{"compound": "H elimination from the amidinate complex Rh(Me-amd)(CO)₂* to Rh(CH₃NC(CH₃)NCH₂)(CO)₂* + H* on the CO-covered (7.6 per nm²) (111) face of rhodium", "system": "1.57 nm² cell, Me-amd: N,N'-dimethylacetamidinate", "method": "harmonic transition-state theory on optB88-vdW//rev-vdW-DF2", "remark": "the same calculation in rev-vdW-DF2 missed its lab check on clean surfaces' barriers; may be too fast, as any rise to the separated fragments isn't counted", "log10(k1/s⁻¹), forward step, T = 200 °C": 12.4, "log10(k1/s⁻¹), forward step, T = 300 °C": 12.9, "log10(k1/s⁻¹), forward step, T = 400 °C": 13.1}